DFT results

Compound & Symmetry & Case & Functional & Remark & Result \\
\hline
Ba2PdGa2 & C2/m & - & hybrid DFT (HSE06) & - & mean density of states in a window of roughly ±0.2 eV centred on EF 0.555 states/eV per atom \\
Ta4GaB & P4/mcc & (101) surface, 9.6 Å film & DFT-PBEsol & - & mean density of states in a window of roughly ±0.2 eV centred on EF 0.709 states/eV per atom \\
IrCo2Ni & P-6m2 & (11-20) surface, 6.5 Å thick & DFT-PBEsol & - & mean density of states in a window of roughly ±0.2 eV centred on EF 1.540 states/eV per atom; spin polarization around the Fermi energy -40.71 %; maximum site-projected spin moment 1.917 Bohr magnetons \\
Au2AgIn & I-4m2 & (1 0 0) surface, 8.2 Å thick & DFT-PBEsol & doubtful & mean density of states in a window of roughly ±0.2 eV centred on EF 0.367 states/eV per atom \\
ZrPdIn2 & - & (001) surface slab, film thickness ~10 Å, plane indexed on the ordered lattice, Al replacing the outermost In atoms & hybrid DFT (HSE06) & - & mean density of states in a window of roughly ±0.2 eV centred on EF 0.399 states/eV per atom \\
HfTiNbSn & - & (110) surface slab, around 12 angstroms thick, outermost tin swapped out for lead & rev-vdW-DF2 & - & mean density of states in a window of roughly ±0.2 eV centred on EF 0.979 states/eV per atom \\
TiTaW4 & Cmmm & (1 0 0) surface, 8.9 Å thick & DFT (r2SCAN) & doubtful & mean density of states in a window of roughly ±0.2 eV centred on EF 0.738 states/eV per atom \\
VCo2Ga & Fm-3m & (110) surface, 8.0 Å film & DFT (r2SCAN) & doubtful & mean density of states in a window of roughly ±0.2 eV centred on EF 0.573 states/eV per atom; spin polarization around the Fermi energy 5.27 %; maximum site-projected spin moment 1.331 Bohr magnetons \\
PtCu2 & I41/amd & (001) surface, 5.6 Å film & DFT (r2SCAN) & - & mean density of states in a window of roughly ±0.2 eV centred on EF 0.639 states/eV per atom \\
MgTm & Pm-3m & - & r2SCAN-L & - & mean density of states in a window of roughly ±0.2 eV centred on EF 4.142 states/eV per atom; avg. Fermi velocity vF 0.992 10⁵ m/s; spin polarization around the Fermi energy -78.57 %; maximum site-projected spin moment 1.407 Bohr magnetons \\
NaCl-type GdP & - & (0 0 1) surface, 11.3 Å thick & LDA (VWN) & - & mean density of states in a window of roughly ±0.2 eV centred on EF 0.095 states/eV per atom; maximum site-projected spin moment 6.951 Bohr magnetons \\
ZrMoSi & Pnma & (0 1 0) surface, 3.5 Å thick & mBEEF & - & mean density of states in a window of roughly ±0.2 eV centred on EF 0.682 states/eV per atom \\
TaPtZn2 & P4mm & - & hybrid DFT (HSE06) & - & mean density of states in a window of roughly ±0.2 eV centred on EF 0.214 states/eV per atom; avg. Fermi velocity vF 7.589 10⁵ m/s \\
HfTaC2 & P4/nmm & - & HSE12s & - & mean density of states in a window of roughly ±0.2 eV centred on EF 0.214 states/eV per atom \\
MgZrZn2 & P4/mmm & (1 1 0) surface, 8.7 Å thick & r2SCAN+SOC & - & mean density of states in a window of roughly ±0.2 eV centred on EF 0.611 states/eV per atom \\
HfAuIn & P-6m2 & (11-20) surface, 11.7 Å thick & DFT-PBEsol & - & mean density of states in a window of roughly ±0.2 eV centred on EF 0.760 states/eV per atom \\
Hf3Si & I-4 & (1 1 0) surface, 7.6 Å thick & DFT (r2SCAN) & - & mean density of states in a window of roughly ±0.2 eV centred on EF 0.892 states/eV per atom \\
beta-MoB & - & (1 0 0) surface, 4.7 Å thick & vdW-DF3-opt2 & - & mean density of states in a window of roughly ±0.2 eV centred on EF 0.727 states/eV per atom \\
Sr8Ag & I4/mmm & (1 0 0) surface, 13.7 Å thick & DFT (r2SCAN) & - & mean density of states in a window of roughly ±0.2 eV centred on EF 1.282 states/eV per atom \\
Pd5Te & Cmmm & - & TM & - & mean density of states in a window of roughly ±0.2 eV centred on EF 0.719 states/eV per atom \\
Ir3Al4 & R-3m & (0001) surface, 20.2 Å film & DFT (LDA) & - & mean density of states in a window of roughly ±0.2 eV centred on EF 0.438 states/eV per atom \\
Ba2NbO4 & I4/mmm & (001) surface, 19.8 Å film & DFT-PBEsol & - & mean density of states in a window of roughly ±0.2 eV centred on EF 0.443 states/eV per atom \\
AgInSn3 & C2/m & (001) surface, 11.6 Å film & DFT-PBEsol & - & mean density of states in a window of roughly ±0.2 eV centred on EF 0.404 states/eV per atom \\
Ag2RhCl6 & R-3 & - & r2SCAN+D3(BJ)-ATM+SOC & - & mean density of states in a window of roughly ±0.2 eV centred on EF 1.167 states/eV per atom \\